Rb2SrCaP2 (No. 115) was studied in DFT (PBEsol), where its effective mass of electrons equals 0.26 m_e.
CsRbCaMgSb2 (No. 6) (superlattice with 2/2 periodicity) was studied in HSE06 hybrid DFT, where its effective mass of electrons equals 0.18 m_e.